Computed values

optPBE-vdW gives tetragonal Zn$_5$SeTe$_4$ in I$\bar{4}$ an average volume per atom of 28.6 Å3/atom.
MS1 gives tetragonal RuIrMnTi in P4$_2$/mmc an average volume per atom of 14.0 Å3/atom.